r2SCAN predicts that hexagonal PbPd2Sb [P-6m2, hexagonal] has a mismatch between the filled Pd d states and copper's of 0.17 eV.
r2SCAN gives tetragonal InHgPd3Mg [P4mm, tetragonal] a mismatch between the filled Pd d states and copper's of 0.07 eV.